tetragonal CsAuI3 perovskite in I4/mmm / HSE06 / calculated Eg (direct) 0.80 eV / calculated Eg (with SOC) 0.73 eV [experiment: band gap = 1.31 eV (mixed-valence double perovskite, direct)]
Cu2Cr3IrSe8 in P4332 / r2SCAN / formation energy per atom -0.62 eV atom⁻¹
Ti₂PdBi in I4/mmm / a learned potential, on a structure that the potential relaxed and DFT didn't / volume after relaxation with a machine-learning interatomic potential instead of DFT 20.99 A^3/atom / MLFF formation energy E_form of the MLFF-optimised structure without DFT re-optimisation -0.138 eV atom⁻¹ / energy relative to competing phases from a machine-learning potential, on a geometry optimized with the potential but not with DFT 265 meV per atom
Li2Cu2Mg2PH4Br9 in P1 / HSE06 / calculated Eg (direct) 3.62 eV
CoOsSiP₇ in Pc / DD-r²SCANH with spin-orbit coupling / bandgap difference (lowest direct − fundamental, DD-r2SCANH) 0.05 eV
(103) MgAl₂SiN₄ surface in I-42m / r2SCAN / surface formation energy 2.90 J m⁻²
Ga27AsN26 in I-4m2 / r2SCAN / atomic volume 11.7 A^3/atom
ScHfN2 in P4/mmm / PBEsol / magnetic moment per atom 0.00 μB/atom
GeSi2O6 in Pnma / r²SCAN+rVV10 / magnetic moment per atom 0.00 μB/atom
Ni₁₁V₈O₃₂ in P-1 / r²SCAN+U / density 4.72 g/cc / decomposition energy (negative if stable) 40 meV per atom
Lu2CTe in R-3m / r2SCAN / atomic volume 20.7 A^3/atom
(111) NaRh₂Au₂In₇ surface in Cmm2 / r2SCAN (remark: on the RhAuIn4 side of (111), C next to Rh, O to In) / activation barrier Ea for dissociative adsorption of CO₂(g) calculated with the r2SCAN functional 0.55 eV / r2SCAN activation energy for dissociation of adsorbed CO₂ 0.87 eV / ETS for CO₂ dissociation in r2SCAN 0.55 eV / r2SCAN dissociative adsorption energy of CO₂ (adjacent fragments) -0.40 eV
Bi₂Be₂SiO₇ in P-42₁m / HSE06 / calculated electronic band gap 3.37 eV
Re₂B₃ in P6₃/mmc / r2SCAN / atomic volume 9.7 A^3/atom
BiAlS3 in Cm / r²SCAN+rVV10 / magnetic moment per atom 0.00 μB/atom
Ag₂₃InBAs₇S₃₂ in P1 / r²SCANh / atomic volume 22.3 A^3/atom